{"compound": "Li2Mg12ScAlO16", "space_group": "Pmmm", "method": "DD-r2SCANH", "computed energy gap [eV]": 8.7}
{"compound": "In3GaSe3", "space_group": "Pnnm", "method": "r²SCAN", "bulk modulus B_0 [GPa]": 27}
{"compound": "La2Lu(BO3)3", "space_group": "P21/c", "system": "(011) face", "method": "r²SCAN", "ionisation energy [eV]": 5.8}
{"compound": "InNbO3", "space_group": "R3m", "method": "r²SCAN", "remark": "without LO-TO splitting", "ω_max(Γ) [cm⁻¹]": 606}
{"compound": "LiZnGaO3", "space_group": "Cmc21", "method": "HSE06", "computed energy gap [eV]": 2.8}
{"compound": "Li2Ni19Si6O32", "space_group": "C2/m", "method": "r²SCAN", "net magnetization [Bohr magnetons per atom]": 0.0}
{"compound": "TaPt2", "space_group": "Cmcm", "system": "(110) surface", "method": "r²SCAN", "E_surf [J/m²]": 2.3}
{"compound": "Hf2Zr2CuHg", "space_group": "P4/mmm", "system": "(001) face", "method": "r²SCAN", "E_surf [J/m²]": 1.3}